alpha-Al2O3 [R-3c], interstitial Ru, charge -1, spin 1/2, about C1 symmetry, nucleus: Ru with 4 O at 2.01 to 2.52 Å and 3 Al at 2.19 to 2.28 Å, part of the defect and with the most spin by r2SCAN on HSE06 geometries (remark: not checked against measurements; this charge is never the stable one) -> ¹⁰¹Ru nuclear quadrupole coupling constant e²qQ/h -148 MHz
tetragonal strontium titanium trioxide, ruthenium substitutional on titanium, charge +2, spin 1, about C1 symmetry, nucleus: Ru with 6 O at 1.86 to 1.97 Å, part of the defect and with the most spin by HSE06 (remark: not checked against measurements; some of the distortion may be the host's own) -> ¹⁰¹Ru nuclear quadrupole coupling constant e²qQ/h -88.4 MHz, EFG asymmetry parameter η 0.06